Task: estimate the r²SCAN+SOC result for orthorhombic MgIrP in Pnma.
Answer: density of states within about 0.4 eV of the Fermi energy 0.295 states/eV per atom

Task: estimate the r²SCAN+SOC result for a substitutional I impurity at the Te site (site 1 of 2) in rhombohedral Sc8SiAs3Te4 in R-3m (1 out of 8).
Answer: density of states within about 0.4 eV of the Fermi energy 0.435 states/eV per atom

Q: What does WC give for a (110) slab of cubic Cs2KIrF6 in Fm-3m (12.8 Å thick layer) (remark: doubtful: it includes the strain energy of another functional's geometry)?
A: The surface energy σ is 0.3 J/m².

Q: What does HISS give for a (11-20) slab of rhombohedral MgB in R-3m (9.4 Å thick layer) (remark: doubtful)?
A: The density of states within about 0.2 eV of the Fermi energy is 0.284 states/eV per atom.

Task: estimate the r²SCAN+D3(BJ) result for trigonal Ta2WVS8 in P3m1.
Answer: density of states within about 0.4 eV of the Fermi energy 0.309 states/eV per atom, near-EF spin polarization -25.99 % and largest on-site spin moment 1.006 Bohr magnetons

Q: What does PBEsol give for monoclinic Co7Ge3 in C2/m?
A: The V/N is 11 Å3/atom.

Q: What does r2SCAN give for orthorhombic ordered Zr0.5Ti2.5Sn in Pmm2?
A: The enthalpy of formation is -0.3 eV/atom.

Q: What does LDA give for a (100) film of Ni5Ge (roughly 11 Å in thickness, outermost Ni sites occupied by Co)?
A: The total magnetic moment per atom is 0.5 μ_B/atom.

Task: estimate the revM11 result for orthorhombic cesium lead iodide dibromide in Cmc2_1.
Answer: theoretical band gap 8.2 eV

Task: estimate the HSE06 result for neutral Zn on the Cd site in monoclinic ordered Cd0.25Zn0.75S0.5Se0.5 in Pm (32-atom host supercell).
Answer: mean outward relaxation of the nearest neighbours around the defect -0.147 angstrom and maximum host-atom displacement 0.153 angstrom

Task: estimate the r²SCAN+D3(BJ) result for monoclinic ordered GaTe0.125Se0.625S0.25 in Pm.
Answer: unit-cell parameter a 6.481 angstrom, unit-cell parameter b 3.758 angstrom and lattice parameter c 16.20 angstrom

Task: estimate the HSE06+D3(BJ) result for W2SSe3 in Pmm2.
Answer: theoretical widest band gap in the vicinity of the Fermi level 1.343 eV and theoretical highest occupied to lowest unoccupied eigenvalue gap 1.343 eV

Q: What does LC-ωPBE give for Hg2SeTe in R3m?
A: The theoretical widest band gap in the vicinity of the Fermi level is 3.608 eV and the theoretical highest occupied to lowest unoccupied eigenvalue gap is 3.608 eV.

Q: What does r2SCAN give for Y3IrNi2Al3 in P-62m?
A: The density of states within about 0.4 eV of the Fermi energy is 0.746 states/eV per atom.

Q: What does LDA give for the neutral Ga self-interstitial in hexagonal Y6GaBi2 in P-62m (27-atom supercell, referenced to the pure elements) (remark: doubtful: it includes the strain energy of another functional's geometry)?
A: The ΔEf is -1.1 eV.

Task: estimate the SevenNet-l3i5 (machine-learned potential) result for monoclinic RbMn2Cr3S8 in Cm.
Answer: bulk elastic modulus 27 GPa